{"compound": "AlH2Cl adspecies on the Al termination of RuAl(100)", "method": "rev-vdW-DF2", "smallest bond length between Al of the adsorbate and Ru of the surface [Å]": 2.55, "shortest bond from adsorbate Al to surface Al [Å]": 2.56, "smallest bond length between H of the adsorbate and Al of the surface [Å]": 1.80, "intra-adsorbate Al–Cl bond length [Å]": 2.15, "intra-adsorbate Al–H bond length [Å]": 1.73}
{"compound": "COOH(ads) → COH(ads) + O(ads) on the Cu(111) surface", "method": "RPBE//rev-vdW-DF2", "remark": "probably too high; only an estimate, as no saddle converged", "activation energy (E_a) relative to the adsorbed reactant state [eV]": 2.40}
{"compound": "a-InGaZnO (In:Ga:Zn = 2:1:1)", "system": "O atom (bonded to 1 In, 1 Ga and 1 Zn; 3.82 Å from the defect) at interstitial H (charge -1; as a hydroxyl; nearest metals In at 2.6 Å, Zn at 2.6 Å, In at 2.6 Å, In at 2.6 Å and Zn at 2.7 Å)", "method": "DFT (r2SCAN)", "remark": "such values missed their lab check; a learned potential made the glass; it may ionize in a larger cell; metals trap two of the electrons, and in HSE06 such forms are almost never as stable as charge +1", "C_Q(¹⁷O) [MHz]": 5.57, "quadrupolar asymmetry parameter η_Q": 0.23}
{"compound": "W at the (10-11)[1-210] symmetric tilt grain boundary of hcp Ru", "system": "solute coverage of one atom per 0.66 nm²", "method": "DFT (r2SCAN)", "remark": "not checked against measurements", "E_seg^FS (substitutional site in bulk Ru → as-cleaved surface site, negative = bound) [eV]": 0.30}
{"compound": "Ir_5 cluster on the clean MgO(100) surface", "system": "putative global minimum, unreacted with the surface", "method": "rev-vdW-DF2", "remark": "the same calculation in r2SCAN+rVV10 missed its lab check; a larger cell may hold a lower, longer shape", "island binding energy per atom with respect to well-separated adatoms (> 0 if bound) [eV]": 2.59, "energy cost of splitting off one atom as an isolated adatom [eV]": 3.26, "energy per atom relative to the bulk metal [eV]": 2.93, "E_b = (E_slab + n E_atom − E_cluster/slab)/n [eV]": 4.78, "energy cost of dividing into two surface-bound clusters with 3 and 2 atoms [eV]": 4.41}
{"compound": "F⁻-induced Ge–O bond scission in the GeO2 model cluster GeF3-OGe(OH)3 in water", "system": "explicit solvation by 3 further H2O, 1 mol dm⁻³ etchant, associative mechanism as an alternative to the lowest route found", "method": "PBE0-D3(BJ)/SMD//B3LYP-D4", "remark": "this method missed its lab check; rough, as a constrained structure stands in for a saddle", "Δ‡G at 25 °C (greatest increase from the reactants or any preceding local minimum) [kJ/mol]": 32.7}
{"compound": "the reaction CH3CH* → CH3C* + H* on Ir(111)", "method": "r2SCAN+rVV10//rev-vdW-DF2", "remark": "not checked against measurements", "reaction energy for separately adsorbed reactants and products [eV]": -1.06}
{"compound": "the reaction Si3H8* + Cl* → SiH3SiH2SiH2* + HCl* on Si-terminated PtSi(011) (axes b < a < c)", "method": "harmonic transition-state theory on optB88-vdW//rev-vdW-DF2", "remark": "the same calculation in rev-vdW-DF2 missed its lab check on barriers", "log10(k_f/s⁻¹) at 200 °C, per site at unit coverages": -2.4, "log10(k_f/s⁻¹) at 300 °C, per site at unit coverages": 0.1, "log10(k_f/s⁻¹) at 400 °C, per site at unit coverages": 1.8, "log10 k_b (s⁻¹ per site, unit coverages) at 300 °C": 4.8}
{"compound": "zinc-blende GeSi", "system": "vacancy-boron pair (VSi–BSi), chemically ordered alloy, most stable configuration at every charge state", "method": "hybrid DFT (HSE06)", "remark": "the spin is unsure; the pair may not be bound; not checked against measurements", "relaxation volume in charge state -2 with the Fermi level at the valence band maximum [Å3]": -27.3, "charge-state -2 relaxation volume, Fermi level pinned to the conduction band edge [Å3]": -21.7, "min. slope of formation energy vs. (001) biaxial tensile strain across orientational variants of the defect, q = -2, E_F = VBM [meV/%]": 142, "biaxial strain coefficient of the defect formation energy ((001) plane, tensile positive), highest value over all orientations, charge state -2, Fermi energy at the valence-band edge [meV/%]": 210, "strain derivative of the defect formation energy for uniaxial stress along [110] (tensile strain positive), charge state -2, E_F at the VBM, minimum over defect orientations [meV/%]": 43, "max. dE_f/dε over orientations (uniaxial stress ∥ [110], tensile ε > 0, q = -2, E_F = E_VBM) [meV/%]": 109}
{"compound": "Ba2Bi3", "space_group": "Immm", "system": "r²SCAN geometry, a < b < c setting", "method": "HSE06 + Boltzmann transport with a constant mean free path", "remark": "not checked against measurements; without dispersion, so weakly bound layers or chains may lie too far apart", "orbital MR (B ⊥ I, Bλ = 100 T nm, three-axis average) [%]": 2.6, "orbital MR (B ⊥ I, Bλ = 1000 T nm, three-axis average) [%]": 57, "orbital Δρ/ρ (B ∥ I, three-axis average, Bℓ = 100 T nm) [%]": 1.5, "orbital Δρ/ρ (B ∥ I, three-axis average, Bℓ = 1000 T nm) [%]": 28}
{"compound": "Sc single atom on defective free-standing 1H-WS2 monolayer with one missing W atom", "method": "RPBE on r2SCAN+rVV10 geometries", "remark": "the same calculation in r2SCAN+rVV10 missed its lab check", "depth of the deepest binding site below the free-atom energy (positive if bound) [eV]": 9.56, "energy at the global minimum site vs. adatom on the pristine sheet [eV]": -8.38}
{"compound": "IGZO", "space_group": "P2/m", "system": "vacancy-tungsten pair (VGa–WIn), Ga and Zn ordered in rows, charge +2, spin 1, on the In site with 6 O at a mean 2.19 Å, about C1 symmetry, nucleus: W with 7 O at 1.79 to 2.44 Å, part of the defect, 4.5 Å from the atom with the most spin", "method": "hybrid DFT (HSE06)", "remark": "transition-metal guests' couplings missed their lab check; the isotropic part lacks core polarization; in a test radical the isotropic part was over 25% off the all-electron value", "¹⁸³W anisotropic HFCC (A∥ − A_iso)/2 [MHz]": 0.03}
{"compound": "B6Ca3Rh8", "space_group": "Fmmm", "system": "r²SCAN geometry, a < b < c setting", "method": "DFT (r2SCAN)", "v_F (Fermi-surface average) [×10⁵ m/s]": 4.90}
{"compound": "the reaction SiI3OC(CH3)(CHC(CH3)(O))* → acac* + SiI3* on Si-terminated MnP-type RhSi(011) (axes b < a < c)", "system": "acac: acetylacetonate", "method": "rev-vdW-DF2", "remark": "this method missed its lab check; only an estimate, as no saddle converged; a reactant or product has no intact minimum; further bonds break past the saddle", "saddle-point energy with respect to the gaseous reactant [eV]": -1.87}
{"compound": "niobium metal", "space_group": "Im-3m", "system": "cobalt diffusion via vacancies, substituting for Nb, as a complex with a vacant Nb site", "method": "DFT (r2SCAN)", "Bader charge on Co in the most stable configuration [e]": -1.02, "magnetic moment of the cobalt atom in the minimum-energy configuration [μ_B]": 1.39, "relaxation volume in the lowest-energy state [Å3]": -15.7, "d_min(Co-Nb) in the lowest-energy configuration [Å]": 2.76}
{"compound": "methylated a-SiO2 slab modeling SiOCH, bearing 2.8 Si-CH3 groups and 1.4 OH groups per nm²", "system": "H2 adsorbed on a full inhibitor layer of methanesulfonic acid (bound by MeSO3H + OH* → CH3SO3* + H2O; 0.7 per nm²), supercell area of 1.45 nm²", "method": "transition-state theory on optB88-vdW//r2SCAN+rVV10", "remark": "r2SCAN+rVV10 missed its lab check on layers' densities and losses; one patch of a glass that a learned potential made; the slab may have a lower form", "Arrhenius activation energy of molecular desorption at 250 °C [eV]": 0.05, "150 °C rate constant for desorption as the intact molecule, as log10(k/s⁻¹)": 11.4, "250 °C rate constant for desorption as the intact molecule, as log10(k/s⁻¹)": 11.5, "350 °C rate constant for desorption as the intact molecule, as log10(k/s⁻¹)": 11.6, "450 °C rate constant for desorption as the intact molecule, as log10(k/s⁻¹)": 11.6}
{"compound": "hydroxylated monoclinic ZrO2 (-111) surface with a bridging OH density of 4.5 nm⁻²", "system": "reaction O-H* + Zr(NMe2)4 → O-Zr(NMe2)3* + HNMe2 (Zr(NMe2)4 = tetrakis(dimethylamido)zirconium) at a full inhibitor layer of acetic acid (bound by AcOH + OH* → C2H3O2* + H2O; 4.5 per nm²), less one molecule per cell,, supercell area of 1.33 nm²", "method": "ωB97M-V//r2SCAN+rVV10", "remark": "not checked against measurements", "adsorbed-product state energy with respect to the isolated reactants [eV]": -2.02, "ΔE_rxn (separated reactants → separated products) [eV]": -2.18}
{"compound": "a-InGaZnO (In:Ga:Zn = 3:1:2)", "system": "Zn atom (bonded to 4 O; 3.82 Å from the defect) at interstitial H (charge -1; as a hydroxyl; nearest metals In at 2.6 Å, In at 2.6 Å, Ga at 2.7 Å, Zn at 2.8 Å and In at 3.1 Å)", "method": "HSE06 on r2SCAN geometries", "remark": "such values missed their lab check; a learned potential made the glass; it may ionize in a larger cell; metals trap two of the electrons, and in HSE06 such forms are almost never as stable as charge +1", "⁶⁷Zn C_Q [MHz]": 21.7}
{"compound": "wurtzite AlN with 8.33% Be and 8.33% Hf on the cation sublattice", "system": "zero pressure, one Al40Be4Hf4N48 SQS, single-domain state", "method": "DFT (r2SCAN)", "remark": "not checked against measurements", "e33 piezoelectric coefficient [C/m2]": 1.64, "e31 piezoelectric coefficient [C/m2]": -0.70, "e15 piezoelectric coefficient [C/m2]": -0.25, "e31,f [C/m2]": -1.31}
{"compound": "the gas-phase reaction Rh(EtCp)(cod) → Rh(cod) + EtCp", "system": "cod: 1,5-cyclooctadiene", "method": "a collision-limit estimate on ωB97M(2)//PBE0-D3(BJ) with Lindemann falloff", "remark": "not checked against measurements; far from the other functionals", "lg(k_upper / s⁻¹) at 300 °C, 100 Pa of N2": -18.3}
{"compound": "Rh(hfac)(CO)2 adsorbed on Rh(211)", "system": "hfac: hexafluoroacetylacetonate", "method": "detailed balance with unit sticking on r2SCAN+rVV10//rev-vdW-DF2", "remark": "the same calculation in rev-vdW-DF2 missed its lab check on binding energies; the slab's lower magnetic state isn't used", "log10 of the desorption rate constant in s⁻¹ at 200 °C": -31.8, "log10 of the desorption rate constant in s⁻¹ at 300 °C": -23.1, "log10 of the desorption rate constant in s⁻¹ at 400 °C": -17.1}
{"compound": "nickel monosilicide", "space_group": "Pnma", "system": "isostructural with MnP, axes chosen so that b < a < c, pulled parallel to [010], only the axial stress nonzero", "method": "RPBE", "remark": "the same calculation in r2SCAN missed its lab check; not well converged with the k-mesh, so an early peak may not be real", "ideal tensile strength (first maximum of the true stress) [GPa]": 12.5}
{"compound": "gaseous Ni(CO)", "system": "name: carbonylnickel", "method": "ωB97X-D3(BJ)", "Ni–C separation [Å]": 1.682}
{"compound": "HF2⁻-mediated Ga–O bond scission in the Ga2O3 model cluster Ga(OH)F(H2O)-OGa(OH)2(H2O) in water", "system": "3 additional explicit water molecules, 1 M etchant, pathway in which the metal first binds the incoming group", "method": "LC-ωPBE-D3(BJ)/SMD//B3LYP-D4", "remark": "this method missed its lab check; includes the metal's uptake of water; the metal may hold too few waters; forms with a further bridge, which can be much lower, were left out", "product-complex free energy at 25 °C, referenced to the free reactants [kJ/mol]": -18.0}
{"compound": "Be-doped rutile TiO2 with 1 Be replacing Ti and 1 O vacancy per 16 formula units", "system": "most stable ordering identified (P1), optimized at zero stress, undistorted rutile axes labeled so that a ≤ b", "method": "DFT (PBEsol)", "remark": "not checked against measurements; the rutile cell is partly reconstructed; the rutile cell can't hold a distortion that may lower it; the cell is polar, so this may be a frozen ferroelectric's response; undoped rutile TiO2 comes out much too soft; includes local shifts around the defects", "polarization P from ionic displacements and formal charges [μC cm⁻²]": 12.9}
{"compound": "an isolated pair of neutral O and Bi atoms", "system": "lowest electronic state found, the interaction energy over the bare nuclei's repulsion", "method": "scalar-relativistic r2SCAN", "remark": "not checked against measurements; lacks spin-orbit coupling, which matters here", "φ(r = 1.5 Å)": 0.000346, "φ(r = 1.6 Å)": -0.000149, "φ(r = 1.8 Å)": -0.000637}
{"compound": "the fcc Ir(111) / 6 atomic planes of rock-salt TiN(001) / fcc Ir(111) junction", "system": "listed from the bottom up, matched at 16:11:16 surface cells, strained by up to 2.4%, each crystal's close-packed rows turned from the last one's by 4° then 4°, the two leads twinned", "method": "DFT (PBEsol)", "remark": "the same calculation in r2SCAN missed its lab check; an idealized interface", "interfacial adhesion energy of the top Ir on TiN [J m-2]": 2.23}
{"compound": "amorphous In-Ga-Zn oxide (In:Ga:Zn = 5:1:6)", "system": "O atom (neighbours Zn at 1.90 Å (which has 3 O), Zn at 2.00 Å (4 O), In at 2.05 Å (4 O); 2.77 Å from the defect) at an O vacancy holding one H (charge 0; as H on metal; the missing O was bonded to 1 In and 3 Zn; nearest metals Zn at 1.9 Å, Zn at 2.0 Å, In at 2.2 Å, Zn at 2.2 Å and Zn at 3.1 Å)", "method": "HSE06 on r2SCAN geometries", "remark": "not checked against measurements; a learned potential made the glass; it may ionize in a larger cell; this form is never the stable one in HSE06", "¹⁷O isotropic hyperfine coupling constant [MHz]": -63.8, "principal ¹⁷O hyperfine coupling constant of smallest magnitude [MHz]": -59.6, "¹⁷O HFC tensor principal value of intermediate magnitude [MHz]": -60.4, "largest-magnitude principal value of the ¹⁷O hyperfine tensor [MHz]": -71.6}
{"compound": "SiH2N(CH3)2 adspecies on the Si termination of Mo3Si(110)", "method": "optB88-vdW//rev-vdW-DF2", "remark": "the same calculation in rev-vdW-DF2 missed its lab check", "formation energy referenced to gas-phase CH4, NH3, SiH4 and H2 [eV]": -0.23}
{"compound": "Cl-for-Si substitution at the (114)[1-10] symmetric tilt grain boundary in MoSi2 with the C11b structure", "system": "solute coverage of one atom per 0.81 nm²", "method": "DFT (r2SCAN)", "remark": "not checked against measurements", "segregation energy at the most stable site, relative to a substitutional site in bulk MoSi2 (negative = favorable segregation) [eV]": -2.07}
{"compound": "β-Si3N4(0001) with 6.0 OH/nm² and 6.0 NH/nm²", "system": "reaction O-H* + Mo(C6H6)2 → O-Mo(C6H6)(C6H6·H)*, supercell area of 1.50 nm²", "method": "rev-vdW-DF2//r2SCAN+rVV10", "remark": "r2SCAN+rVV10 missed its lab check on barriers; a lower path may exist; the slab has a lower form", "activation barrier relative to the adsorbed state [eV]": 1.46}
{"compound": "GeNbPt", "space_group": "Pnma", "system": "relaxed using the r2SCAN functional, b the shortest axis and c the longest", "method": "LAK + Boltzmann transport with a constant mean free path", "remark": "not checked against measurements", "orbital MR (B ⊥ I, Bλ = 100 T nm, three-axis average) [%]": 2.6, "orbital MR (B ⊥ I, Bλ = 1000 T nm, three-axis average) [%]": 74, "orbital Δρ/ρ (B ∥ I, three-axis average, Bℓ = 100 T nm) [%]": 1.8, "orbital Δρ/ρ (B ∥ I, three-axis average, Bℓ = 1000 T nm) [%]": 38}